According to CCSD(T)//ωB97X-D3(BJ), the gas-phase ion-pair formation e⁻ + Co(allyl)(CO) → Co(CO)⁺ + allyl⁻ + e⁻ (remark: not checked against measurements) has a thermodynamic threshold (T = 0 K) of 9.32 eV.